reaction CO* → C* + O* on Mo(110) precovered with 2.3 acac per nm², 1.75 nm² cell, acac: acetylacetonate
functional: RPBE//rev-vdW-DF2
remark: the layer has a lower arrangement that the search missed; any barrier to entering the layer is left out
transition-state energy relative to the gas-phase reactant: -0.33 eV